Computed values

Within HSE06, a Mn–Cd defect pair (Mn_Ga–Cd_Ga) in hexagonal gallium nitride (charge -1, spin 2, about Cs symmetry, nucleus: Ga with 4 N at 1.91 to 1.95 Å, 3.21 Å from the atom with the most spin, mean of 2 alike) (remark: the isotropic part lacks core polarization) is found to have a ⁶⁹Ga isotropic hyperfine coupling of 10.4 MHz and a Ga-69 dipolar hyperfine constant A_dip (A∥ = A_iso + 2A_dip) of 0.74 MHz.